Calculated properties

Compound; Symmetry; Theory; Volume [Å³ per atom]
hexagonal lithium sodium copper telluride (LiNa₂CuTe₂); #187; PET-OMat-S (machine-learned potential); 24.7